Calculated properties

compound & space group & method & magnetic moment [μB per atom] \\
\hline
PdBrCl & P3m1, #156 & rev-vdW-DF2 & 0.0 \\
BaCaNb4O8 & P-1 & DFT-r2SCAN & 0.0 \\
Mg$_{4}$Ag$_{3}$Bi & P4/mmm, #123 & DFT-r2SCAN & 0.0 \\
LiCa2PdH6 & P4/mmm & DFT-r2SCAN & 0.0 \\